First-principles data

At the DFT (PBEsol) level, AgO (silver(I,III) oxide) (P4_2/mmc, no. 131) (at the r2SCAN equilibrium geometry) shows a G/A (ballistic) across (001) of 0.522 ×10¹⁵ S/m², a G/A (ballistic) across (100) of 0.356 ×10¹⁵ S/m², a G/A (ballistic) across (110) of 0.370 ×10¹⁵ S/m², a G/A (ballistic) across (101) of 0.435 ×10¹⁵ S/m² and a G/A (ballistic) across (111) of 0.416 ×10¹⁵ S/m². At the r2SCAN with spin–orbit coupling level, ZrPtGe (Pnma, no. 62) (crystal structure from r2SCAN, cell edges b, a, c in order of increasing length) (remark: its Fermi surface is small, so slight doping could change this greatly) shows a G/A (ballistic) across (111) of 0.0407 ×10¹⁵ S/m². At the HSE06 hybrid DFT level, h-ZrRuAs (at the r2SCAN equilibrium geometry) shows a G/A (ballistic) across (0001) of 0.537 ×10¹⁵ S/m², a G/A (ballistic) across (10-10) of 0.282 ×10¹⁵ S/m², a G/A (ballistic) across (11-20) of 0.280 ×10¹⁵ S/m² and a G/A (ballistic) across (10-11) of 0.488 ×10¹⁵ S/m². At the DFT (PBEsol) level, PtCu3 (Pm-3m, no. 221) (remark: not checked against measurements) shows a G/A (ballistic) across (001) of 0.819 ×10¹⁵ S/m², a G/A (ballistic) across (110) of 0.888 ×10¹⁵ S/m², a G/A (ballistic) across (111) of 0.892 ×10¹⁵ S/m² and a ⟨G/A⟩ in the ballistic limit, averaged over all plane normals of 0.868 ×10¹⁵ S/m². At the r2SCAN with spin–orbit coupling level, TaRh2 (Pnma) (r2SCAN structure, axes b < a < c) shows a G/A (ballistic) across (001) of 0.330 ×10¹⁵ S/m², a G/A (ballistic) across (100) of 0.248 ×10¹⁵ S/m², a G/A (ballistic) across (010) of 0.286 ×10¹⁵ S/m², a G/A (ballistic) across (110) of 0.272 ×10¹⁵ S/m², a G/A (ballistic) across (101) of 0.273 ×10¹⁵ S/m² and a G/A (ballistic) across (011) of 0.292 ×10¹⁵ S/m². At the r2SCAN with spin–orbit coupling level, Ni2Ga (P6_3/mmc, no. 194) (at the r2SCAN equilibrium geometry) (remark: the lattice has imaginary phonons at 295 K in one or more functionals) shows a G/A (ballistic) across (0001) of 0.447 ×10¹⁵ S/m², a G/A (ballistic) across (10-10) of 0.745 ×10¹⁵ S/m², a G/A (ballistic) across (11-20) of 0.719 ×10¹⁵ S/m² and a G/A (ballistic) across (10-11) of 0.646 ×10¹⁵ S/m². At the HSE06 hybrid DFT level, YCu2Ge2 (I4/mmm) (r2SCAN structure) shows a G/A (ballistic) across (001) of 0.389 ×10¹⁵ S/m², a G/A (ballistic) across (100) of 0.409 ×10¹⁵ S/m², a G/A (ballistic) across (110) of 0.393 ×10¹⁵ S/m², a G/A (ballistic) across (101) of 0.411 ×10¹⁵ S/m² and a G/A (ballistic) across (111) of 0.397 ×10¹⁵ S/m². According to r2SCAN with spin–orbit coupling, PdSb2 (palladium diantimonide) (Pa-3, no. 205) (at the r2SCAN equilibrium geometry) has a G/A (ballistic) across (001) of 0.223 ×10¹⁵ S/m², a G/A (ballistic) across (110) of 0.224 ×10¹⁵ S/m² and a G/A (ballistic) across (111) of 0.226 ×10¹⁵ S/m². At the r2SCAN meta-GGA level, Cu3Sn (P6_3/mmc, no. 194) (remark: not checked against measurements) shows a G/A (ballistic) across (0001) of 0.718 ×10¹⁵ S/m², a G/A (ballistic) across (10-10) of 0.743 ×10¹⁵ S/m², a G/A (ballistic) across (11-20) of 0.763 ×10¹⁵ S/m², a G/A (ballistic) across (10-11) of 0.772 ×10¹⁵ S/m² and a ⟨G/A⟩ in the ballistic limit, averaged over all plane normals of 0.761 ×10¹⁵ S/m². At the DFT (PBEsol) level, YCd3 (Cmcm, no. 63) (r2SCAN cell and atomic positions, with b > a > c) shows a G/A (ballistic) across (111) of 0.522 ×10¹⁵ S/m². According to RPBE, NiAs-type nickel bismuthide (remark: not checked against measurements) has a G/A (ballistic) across (0001) of 0.745 ×10¹⁵ S/m², a G/A (ballistic) across (10-10) of 0.870 ×10¹⁵ S/m², a G/A (ballistic) across (11-20) of 0.890 ×10¹⁵ S/m², a G/A (ballistic) across (10-11) of 0.823 ×10¹⁵ S/m² and a ⟨G/A⟩ in the ballistic limit, averaged over all plane normals of 0.822 ×10¹⁵ S/m². According to r2SCAN meta-GGA, B2 TiOs (Pm-3m, no. 221) (at the r2SCAN equilibrium geometry) has a G/A (ballistic) across (001) of 0.339 ×10¹⁵ S/m², a G/A (ballistic) across (110) of 0.342 ×10¹⁵ S/m² and a G/A (ballistic) across (111) of 0.344 ×10¹⁵ S/m². At the LAK level, Ta2N (ditantalum nitride) (P-3m1, no. 164) (at the r2SCAN equilibrium geometry) shows a G/A (ballistic) across (0001) of 0.932 ×10¹⁵ S/m², a G/A (ballistic) across (10-10) of 0.705 ×10¹⁵ S/m², a G/A (ballistic) across (11-20) of 0.707 ×10¹⁵ S/m² and a G/A (ballistic) across (10-11) of 0.761 ×10¹⁵ S/m². At the HSE06 hybrid DFT level, Sr2N (strontium subnitride) (R-3m, no. 166) (at the r2SCAN equilibrium geometry) (remark: without dispersion, so weakly bound layers or chains may lie too far apart) shows a G/A (ballistic) across (0001) of 0.0641 ×10¹⁵ S/m², a G/A (ballistic) across (10-10) of 0.248 ×10¹⁵ S/m², a G/A (ballistic) across (11-20) of 0.250 ×10¹⁵ S/m² and a G/A (ballistic) across (10-11) of 0.246 ×10¹⁵ S/m². At the HSE06 hybrid DFT level, LuPd2Si (Pnma, no. 62) (crystal structure from r²SCAN, lattice constants ordered c < b < a) shows a G/A (ballistic) across (111) of 0.237 ×10¹⁵ S/m². At the LAK level, ZrAu4 (Pnma, no. 62) (crystal structure from r2SCAN, cell edges b, a, c in order of increasing length) shows a G/A (ballistic) across (001) of 0.338 ×10¹⁵ S/m², a G/A (ballistic) across (100) of 0.316 ×10¹⁵ S/m², a G/A (ballistic) across (010) of 0.406 ×10¹⁵ S/m², a G/A (ballistic) across (110) of 0.374 ×10¹⁵ S/m², a G/A (ballistic) across (101) of 0.316 ×10¹⁵ S/m² and a G/A (ballistic) across (011) of 0.396 ×10¹⁵ S/m². At the r2SCAN with spin–orbit coupling level, NaLi5Sn4 (R3m, no. 160) (at the r2SCAN equilibrium geometry) shows a G/A (ballistic) across (0001) of 0.182 ×10¹⁵ S/m², a G/A (ballistic) across (10-10) of 0.204 ×10¹⁵ S/m², a G/A (ballistic) across (11-20) of 0.207 ×10¹⁵ S/m² and a G/A (ballistic) across (10-11) of 0.202 ×10¹⁵ S/m². According to HSE06 hybrid DFT, NbRh (P4/mmm, no. 123) (at the r2SCAN equilibrium geometry) (remark: the lattice has imaginary phonons at 295 K in one or more functionals) has a G/A (ballistic) across (001) of 1.16 ×10¹⁵ S/m², a G/A (ballistic) across (100) of 1.17 ×10¹⁵ S/m², a G/A (ballistic) across (110) of 1.26 ×10¹⁵ S/m², a G/A (ballistic) across (101) of 1.30 ×10¹⁵ S/m² and a G/A (ballistic) across (111) of 1.32 ×10¹⁵ S/m². At the DFT (PBEsol) level, hexagonal Laves phase ReBe2 (remark: not checked against measurements) shows a G/A (ballistic) across (0001) of 0.884 ×10¹⁵ S/m², a G/A (ballistic) across (10-10) of 0.710 ×10¹⁵ S/m², a G/A (ballistic) across (11-20) of 0.710 ×10¹⁵ S/m², a G/A (ballistic) across (10-11) of 0.768 ×10¹⁵ S/m² and a ⟨G/A⟩ in the ballistic limit, averaged over all plane normals of 0.789 ×10¹⁵ S/m². At the LAK level, Zr3Cu4Si4 (Immm, no. 71) (structure optimized with r2SCAN, axes chosen so that c > b > a) shows a G/A (ballistic) across (001) of 0.389 ×10¹⁵ S/m², a G/A (ballistic) across (100) of 0.356 ×10¹⁵ S/m², a G/A (ballistic) across (010) of 0.482 ×10¹⁵ S/m², a G/A (ballistic) across (110) of 0.394 ×10¹⁵ S/m², a G/A (ballistic) across (101) of 0.355 ×10¹⁵ S/m² and a G/A (ballistic) across (011) of 0.461 ×10¹⁵ S/m². According to HSE06 hybrid DFT, ZrNiSi (Pnma) (r2SCAN structure, axes b < a < c) has a G/A (ballistic) across (111) of 0.0655 ×10¹⁵ S/m². At the r2SCAN meta-GGA level, Pt3Al (P4/mbm, no. 127) (at the r2SCAN equilibrium geometry) shows a G/A (ballistic) across (001) of 0.412 ×10¹⁵ S/m², a G/A (ballistic) across (100) of 0.553 ×10¹⁵ S/m², a G/A (ballistic) across (110) of 0.559 ×10¹⁵ S/m², a G/A (ballistic) across (101) of 0.534 ×10¹⁵ S/m² and a G/A (ballistic) across (111) of 0.541 ×10¹⁵ S/m². According to r2SCAN meta-GGA, Ta2NiSe5 (Cmcm) (r2SCAN structure, axes a < b < c) (remark: without dispersion, so weakly bound layers or chains may lie too far apart) has a G/A (ballistic) across (111) of 0.124 ×10¹⁵ S/m². According to TASK, orthorhombic platinum silicide (remark: not checked against measurements; the lattice has imaginary phonons at 295 K in one or more functionals) has a G/A (ballistic) across (111) of 0.461 ×10¹⁵ S/m² and a ⟨G/A⟩ in the ballistic limit, averaged over all plane normals of 0.457 ×10¹⁵ S/m². At the r2SCAN with spin–orbit coupling level, LaPd (Cmcm, no. 63) (r2SCAN-relaxed structure, a < c < b) shows a G/A (ballistic) across (001) of 0.716 ×10¹⁵ S/m², a G/A (ballistic) across (100) of 0.547 ×10¹⁵ S/m², a G/A (ballistic) across (010) of 0.495 ×10¹⁵ S/m², a G/A (ballistic) across (110) of 0.559 ×10¹⁵ S/m², a G/A (ballistic) across (101) of 0.669 ×10¹⁵ S/m² and a G/A (ballistic) across (011) of 0.682 ×10¹⁵ S/m². According to DFT (PBEsol), Cu2Cd Laves phase (P6_3/mmc, no. 194) (at the r2SCAN equilibrium geometry) has a G/A (ballistic) across (0001) of 0.713 ×10¹⁵ S/m², a G/A (ballistic) across (10-10) of 0.809 ×10¹⁵ S/m², a G/A (ballistic) across (11-20) of 0.836 ×10¹⁵ S/m² and a G/A (ballistic) across (10-11) of 0.798 ×10¹⁵ S/m². According to HSE06 hybrid DFT, Lu3Cu4Si4 (Immm, no. 71) (structure optimized with r2SCAN, axes chosen so that c > b > a) has a G/A (ballistic) across (001) of 0.194 ×10¹⁵ S/m², a G/A (ballistic) across (100) of 0.322 ×10¹⁵ S/m², a G/A (ballistic) across (010) of 0.234 ×10¹⁵ S/m², a G/A (ballistic) across (110) of 0.316 ×10¹⁵ S/m², a G/A (ballistic) across (101) of 0.315 ×10¹⁵ S/m² and a G/A (ballistic) across (011) of 0.237 ×10¹⁵ S/m². At the r2SCAN meta-GGA level, ScGe2 (scandium digermanide) (Cmcm, no. 63) (remark: not checked against measurements) shows a G/A (ballistic) across (001) of 0.708 ×10¹⁵ S/m², a G/A (ballistic) across (100) of 0.593 ×10¹⁵ S/m², a G/A (ballistic) across (010) of 0.439 ×10¹⁵ S/m², a G/A (ballistic) across (110) of 0.587 ×10¹⁵ S/m², a G/A (ballistic) across (101) of 0.631 ×10¹⁵ S/m² and a G/A (ballistic) across (011) of 0.703 ×10¹⁵ S/m². According to LAK, CrB-type tantalum monoboride (remark: not checked against measurements) has a G/A (ballistic) across (001) of 0.554 ×10¹⁵ S/m², a G/A (ballistic) across (100) of 0.440 ×10¹⁵ S/m², a G/A (ballistic) across (010) of 0.545 ×10¹⁵ S/m², a G/A (ballistic) across (110) of 0.456 ×10¹⁵ S/m², a G/A (ballistic) across (101) of 0.482 ×10¹⁵ S/m² and a G/A (ballistic) across (011) of 0.555 ×10¹⁵ S/m². At the HSE06 hybrid DFT level, IrO2 (P42/mnm) (r2SCAN structure) shows a G/A (ballistic) across (001) of 0.484 ×10¹⁵ S/m², a G/A (ballistic) across (100) of 0.687 ×10¹⁵ S/m², a G/A (ballistic) across (110) of 0.653 ×10¹⁵ S/m², a G/A (ballistic) across (101) of 0.555 ×10¹⁵ S/m² and a G/A (ballistic) across (111) of 0.594 ×10¹⁵ S/m². At the r2SCAN meta-GGA level, Mg4Ir7As6 (Im-3m, no. 229) (at the r2SCAN equilibrium geometry) shows a G/A (ballistic) across (001) of 0.270 ×10¹⁵ S/m², a G/A (ballistic) across (110) of 0.290 ×10¹⁵ S/m² and a G/A (ballistic) across (111) of 0.301 ×10¹⁵ S/m². According to r2SCAN meta-GGA, YAuAl (Pnma, no. 62) (crystal structure from r2SCAN, cell edges b, a, c in order of increasing length) has a G/A (ballistic) across (001) of 0.327 ×10¹⁵ S/m², a G/A (ballistic) across (100) of 0.321 ×10¹⁵ S/m², a G/A (ballistic) across (010) of 0.555 ×10¹⁵ S/m², a G/A (ballistic) across (110) of 0.496 ×10¹⁵ S/m², a G/A (ballistic) across (101) of 0.329 ×10¹⁵ S/m² and a G/A (ballistic) across (011) of 0.519 ×10¹⁵ S/m².